Simulation summary

Compound & Space group & Case & Theory & Result & observed \\
\hline
HfCo$_{3}$B$_{2}$ & Cmmm & spin-unpolarized & GGA-PBE & density 10.22 g/cc; cohesive energy E$_{c}$ 6.25 eV per atom; N(E$_{F}$) 0.45 per eV per atom & - \\
AgTe$_{2}$Br & P2$_{1}$/c & - & r2SCAN+rVV10 & density 5.95 g/cc; ΔE vs. competing phases -9 meV per atom; cohesive energy E$_{c}$ 2.64 eV per atom & - \\
SrCa$_{4}$Sb$_{4}$ & Cmce & - & r2SCAN+rVV10 & density 4.31 g/cc; cohesive energy E$_{c}$ 3.62 eV per atom & - \\
ordered Rb$_{0.2}$K$_{0.8}$Cl & Pmmm & - & r2SCAN+rVV10 & density 2.01 g/cc; ΔE vs. competing phases 44 meV per atom; cohesive energy E$_{c}$ 3.35 eV per atom & - \\
CsAgCl2 & P4/nmm & - & r²SCAN & density 4.09 g/cc; ΔE vs. competing phases -7 meV per atom; cohesive energy E$_{c}$ 3.00 eV per atom & - \\
barium hydroxide (Ba(OH)$_{2}$) & Cm & - & r2SCAN+rVV10 & density 4.10 g/cc; cohesive energy E$_{c}$ 4.43 eV per atom & Ba(OH)2 (rhombic): density 4.5 g/cm³ (293 K) \\
Sc$_{2}$CBrCl & P3m1 & - & r2SCAN+rVV10 & density 3.80 g/cc; ΔE vs. competing phases 3 meV per atom; cohesive energy E$_{c}$ 5.49 eV per atom & - \\
RuSi$_{2}$ & Fm-3m & - & r²SCAN & density 5.84 g/cc; ΔE vs. competing phases 331 meV per atom; cohesive energy E$_{c}$ 5.45 eV per atom; N(E$_{F}$) 0.78 per eV per atom & - \\
CsAu$_{4}$ & Cmcm & - & r²SCAN & density 9.12 g/cc; ΔE vs. competing phases 12 meV per atom; cohesive energy E$_{c}$ 3.07 eV per atom; N(E$_{F}$) 0.25 per eV per atom & - \\
SrFe$_{2}$O(BO$_{3}$)$_{2}$ & R-3 & - & r2SCAN+U & density 3.03 g/cc & - \\
GdAu & Immm & - & r²SCAN & density 12.05 g/cc; ΔE vs. competing phases 54 meV per atom; cohesive energy E$_{c}$ 4.55 eV per atom & - \\
Li$_{5}$Ni$_{2}$H$_{13}$ & P3m1 & - & r²SCAN & density 1.78 g/cc; ΔE vs. competing phases 35 meV per atom; cohesive energy E$_{c}$ 2.63 eV per atom & - \\
CaPtSi & P6$_{3}$/mmc & - & GGA-PBE & density 6.85 g/cc; ΔE vs. competing phases 51 meV per atom; cohesive energy E$_{c}$ 4.93 eV per atom; N(E$_{F}$) 0.66 per eV per atom & - \\
AlHS$_{2}$ & Cmc2$_{1}$ & - & r2SCAN+rVV10 & density 2.21 g/cc; ΔE vs. competing phases 15 meV per atom; cohesive energy E$_{c}$ 3.90 eV per atom & - \\
K$_{2}$CoO$_{3}$ & Cmcm & - & r2SCAN+U+rVV10 & density 2.91 g/cc; ΔE vs. competing phases 38 meV per atom & - \\
Ba2US6 & P42/nmc & - & GGA-PBE & density 4.96 g/cc; ΔE vs. competing phases -12 meV per atom; cohesive energy E$_{c}$ 4.63 eV per atom; N(E$_{F}$) 0.78 per eV per atom & - \\
Li2CePb3 & P-3m1 & - & GGA-PBE & density 8.36 g/cc; ΔE vs. competing phases 26 meV per atom; cohesive energy E$_{c}$ 3.07 eV per atom; N(E$_{F}$) 0.94 per eV per atom & - \\
BaCd2Sb2 & P-3m1 & - & GGA-PBE & density 6.04 g/cc; ΔE vs. competing phases -52 meV per atom; cohesive energy E$_{c}$ 2.32 eV per atom; N(E$_{F}$) 0.033 per eV per atom & - \\
Li$_{2}$PtI$_{4}$ & Cmcm & - & r2SCAN+D4 & density 5.28 g/cc & - \\
LaCuO(BO3) & P-6 & - & r²SCAN & density 5.58 g/cc; ΔE vs. competing phases 119 meV per atom; cohesive energy E$_{c}$ 6.11 eV per atom & - \\
PaBeSi & P6$_{3}$/mmc & - & r²SCAN & density 8.62 g/cc; ΔE vs. competing phases -69 meV per atom; cohesive energy E$_{c}$ 5.41 eV per atom; N(E$_{F}$) 0.79 per eV per atom & - \\
KPt2S3 & R-3m & - & GGA-PBE & density 6.03 g/cc; ΔE vs. competing phases -60 meV per atom; cohesive energy E$_{c}$ 4.22 eV per atom & KPt2S3 (phase not stated): density 6.44 g/cm³ (288 K) \\
ZrICl & R3m & - & r²SCAN & density 5.13 g/cc; ΔE vs. competing phases 86 meV per atom & - \\
ZrRh$_{2}$Be & Fm-3m & - & r²SCAN & density 8.82 g/cc; N(E$_{F}$) 0.15 per eV per atom & - \\
Ba$_{3}$CdZr$_{4}$O$_{12}$ & R3 & - & r²SCAN & density 6.25 g/cc; cohesive energy E$_{c}$ 6.54 eV per atom & - \\
Fe$_{5}$Co$_{3}$P$_{4}$ & Pm & - & r²SCAN & density 7.38 g/cc; ΔE vs. competing phases 3 meV per atom; cohesive energy E$_{c}$ 4.66 eV per atom; N(E$_{F}$) 0.29 per eV per atom & - \\
Cu$_{2}$SnO$_{2}$ & P2$_{1}$/c & - & r²SCAN & density 6.71 g/cc; cohesive energy E$_{c}$ 4.13 eV per atom & - \\
Ca$_{3}$Fe$_{2}$O$_{5}$Cl$_{2}$ & I4/mmm & - & r²SCAN & density 3.69 g/cc; ΔE vs. competing phases 14 meV per atom; cohesive energy E$_{c}$ 5.19 eV per atom & - \\
nickel oxide hydroxide (NiO(OH)) & Pmn2$_{1}$ & - & r2SCAN+U & density 5.14 g/cc; ΔE vs. competing phases 21 meV per atom; N(E$_{F}$) 0.18 per eV per atom & NiO(OH) (β): density 4.62 g/cm³ (powder, X-ray diffraction) \\
Rb$_{2}$NaAlP$_{2}$ & Ibam & - & r²SCAN & density 2.90 g/cc; ΔE vs. competing phases -77 meV per atom; cohesive energy E$_{c}$ 2.84 eV per atom & - \\
LiMn$_{2}$FeF$_{8}$ & P-1 & - & r2SCAN+U & density 4.04 g/cc & - \\
Mg$_{2}$CrO$_{4}$Br$_{2}$ & Amm2 & - & GGA-PBE & density 1.95 g/cc; ΔE vs. competing phases 44 meV per atom; cohesive energy E$_{c}$ 4.38 eV per atom & - \\